First-principles data

1. WOCl4 + PH3 → WO(PH2)Cl3 + HCl (gas-phase protonolysis): CCSD(T)//ωB97X-D3(BJ) (remark: the same calculation in ωB97M-V missed its lab check on transition metals' reaction enthalpies) reaction enthalpy at 298 K 52.0 kJ/mol
2. gas-phase protolysis Pt(CH3)3Cp + CH3SH → Pt(CH3S)(CH3)2Cp + CH4: r2SCAN-D4//ωB97X-D3(BJ) (remark: the same calculation in ωB97M-V missed its lab check on transition metals' reaction enthalpies) reaction enthalpy at 298 K -73.8 kJ/mol